Computed values

r2SCAN+U predicts that Lu2NiMnO6 [P21/c] has a minimum Mn–O interatomic distance of 1.90 Å, a minimum Ni–O interatomic distance of 2.03 Å and a minimum Lu–O interatomic distance of 2.18 Å.
DFT-r2SCAN gives Al2 Rh4 Sc1 Zn1 [P4/mmm] a minimum Rh–Al interatomic distance of 2.60 Å, a minimum Rh–Zn interatomic distance of 2.60 Å and a minimum Sc–Rh interatomic distance of 2.66 Å.
r2SCAN+rVV10 gives Pu3 Rb3 Se8 Tl1 [R-3m] a minimum Pu–Se interatomic distance of 2.87 Å, a minimum Tl–Se interatomic distance of 2.92 Å and a minimum Rb–Se interatomic distance of 3.41 Å.
DFT-r2SCAN gives Ga1 Ir2 Y3 [P4/mmm] a minimum Y–Ir interatomic distance of 2.94 Å and a minimum Y–Ga interatomic distance of 3.08 Å.
DFT-r2SCAN gives Na2 O8 P1 W1 Y1 [Ibca] a minimum P–O interatomic distance of 1.54 Å, a minimum W–O interatomic distance of 1.77 Å, a minimum Na–O interatomic distance of 2.27 Å and a minimum Y–O interatomic distance of 2.27 Å.
DFT-r2SCAN gives Fe2 P1 Si1 [Pmc2_1] a minimum Fe–P interatomic distance of 2.22 Å and a minimum Fe–Si interatomic distance of 2.30 Å.
DFT-r2SCAN gives Ag2 La8 Ni1 [C2/m] a minimum La–Ni interatomic distance of 2.97 Å and a minimum La–Ag interatomic distance of 3.07 Å.
DFT-r2SCAN gives La2Ag [I4/mmm] a minimum La–Ag interatomic distance of 3.29 Å.
DFT-r2SCAN gives In1 K3 Np2 O9 [P-3m1] a minimum Np–O interatomic distance of 2.01 Å, a minimum In–O interatomic distance of 2.17 Å and a minimum K–O interatomic distance of 2.94 Å.
r2SCAN+rVV10 gives RbCdBr2F [P21/m] a minimum Cd–F interatomic distance of 2.13 Å, a minimum Rb–F interatomic distance of 2.65 Å and a minimum Cd–Br interatomic distance of 2.74 Å.
r2SCAN+rVV10 predicts that Cs4In3PuBr12 [Im-3m] has a minimum Pu–Br interatomic distance of 2.82 Å, a minimum In–Br interatomic distance of 2.87 Å and a minimum Cs–Br interatomic distance of 4.06 Å.
DFT-r2SCAN gives C1 Cr3 Ga1 [Pm-3m] a minimum Cr–C interatomic distance of 1.98 Å and a minimum Cr–Ga interatomic distance of 2.79 Å.
DFT-r2SCAN predicts that ScNiB4 [I4/mmm] has a first-neighbor distance r(B–B) of 1.63 Å, a minimum Ni–B interatomic distance of 2.02 Å and a minimum Sc–B interatomic distance of 2.69 Å.
DFT-r2SCAN predicts that B2 Nb2 Ru5 Sb1 [P4/mbm] has a minimum Ru–B interatomic distance of 2.17 Å, a minimum Ru–Sb interatomic distance of 2.64 Å and a minimum Nb–B interatomic distance of 2.72 Å.
DFT-r2SCAN gives Fe3 Ta5 [P6_3/mcm] a first-neighbor distance r(Ta–Ta) of 2.58 Å and a minimum Ta–Fe interatomic distance of 2.60 Å.
DFT-r2SCAN predicts that RbCaZnF6 [Imma] has a minimum Zn–F interatomic distance of 1.87 Å, a minimum Ca–F interatomic distance of 2.20 Å and a minimum Rb–F interatomic distance of 2.75 Å.